Sc6As2P3Te [C2/m, #12]; r2SCAN; mean atomic volume: 20.4 Å^3/atom
Sc4RhZn3 [P4/mmm]; r2SCAN; average Bader volume per Sc atom: 11.7 Å3; average Bader volume per Rh atom: 25.4 Å3; average Bader volume per Zn atom: 23.9 Å3
Ba2CuAu6Sn [C2/m]; r2SCAN; bare intraband plasma frequency ħω_p: 3.63 eV; minimum unscreened plasma energy over polarizations: 2.62 eV; quasi-static Q_LSPR (−ε1/ε2) at 633 nm: 0.34; solar energy absorption of an opaque layer: 40 %; visible transmittance T_vis at a film thickness of 10 nm: 33 %; width of the photon-energy range with hyperbolic dispersion: 0.00 eV
Tl3CdMn2Cl9 [P-3m1, #164]; r2SCAN+U+rVV10; largest sphere-integrated spin magnetisation: 4.43 μB
Au2InTe4 [I41/amd, #141]; r2SCAN+rVV10; C_abs/V of a small sphere in water (400–700 nm): 16 μm²/μm³; C_abs/V of a small sphere in water (700–1350 nm): 3.7 μm²/μm³
PdAu8Sn2 [Immm, #71]; r2SCAN; average net Bader charge per Pd atom: 0.06 e; average net Bader charge per Au atom: -0.22 e; average net Bader charge per Sn atom: 0.86 e
Na5EuTaAs4 [Cc, #9]; r2SCAN+rVV10; average net Bader charge per Na atom: 0.82 e; average net Bader charge per Eu atom: 1.34 e; average net Bader charge per Ta atom: 1.32 e; average net Bader charge per As atom: -1.69 e
Y2FeCoSi2 [P-4m2, #115]; r2SCAN; G: 66.5 GPa; elastic modulus: 161 GPa; negative ratio of transverse to axial strain: 0.21; density: 5.47 g/cm^3; incompressibility K: 91.1 GPa; universal elastic anisotropy (AU): 0.56
Cs2PbSe2S [C2/m, #12]; r2SCAN+rVV10; distance to the convex hull: 67 meV atom⁻¹; E_coh: 3.13 eV/atom; density: 4.70 g/cm^3; energy of formation including the spin-orbit interaction: -0.926 eV/atom
C12H13NO6 [P-1, #2]; r2SCAN+rVV10; principal EFG component Vzz at the N site: -4.82 ×10²¹ V/m²; EFG asymmetry parameter η at the N site: 0.60; magnitude of e²qQ/h at the N site: 2.38 MHz; highest zero-field quadrupole resonance frequency of the N nuclei: 2.14 MHz
Na2MgO2 [P21/c, #14]; r2SCAN; average Bader volume per Na atom: 9.1 Å3; average Bader volume per Mg atom: 5.1 Å3; average Bader volume per O atom: 21.2 Å3
Zr3Mn2Pt [P4/mmm, #123]; r2SCAN; partial DOS of Zr 4d states at EF per eV and Zr atom: 0.93; partial DOS of Mn 3d states at EF per eV and Mn atom: 0.94; partial DOS of Pt 5d states at EF per eV and Pt atom: 0.28
Fr2TiS3 [Cmcm, #63]; r2SCAN+rVV10; average Bader volume per Fr atom: 41.4 Å3; average Bader volume per Ti atom: 9.6 Å3; average Bader volume per S atom: 33.0 Å3
YbOCl [R-3m, #166]; r2SCAN+rVV10; nearest-neighbour bond length d(Yb–O): 2.22 Å; nearest-neighbour bond length d(Yb–Cl): 2.74 Å
Ba3In2As4 [C2/c, #15]; r2SCAN+rVV10; effective mass of electrons along the crystallographic b axis: 0.17 m_e; electron effective mass at 19° from c*: 0.31 m_e; me* (19° from [100]): 1.5 m_e
ScPdGa [P-62m, #189]; r2SCAN (remark: metallic, and in good metals electrons carry most of the heat); Pugh's ratio B/G: 3.09; longitudinal sound velocity: 4.86 km s⁻¹; shear wave velocity: 2.31 km s⁻¹; average sound velocity: 2.60 km s⁻¹; TD: 300 K; minimal lattice thermal conductivity (k_min): 0.79 W/mK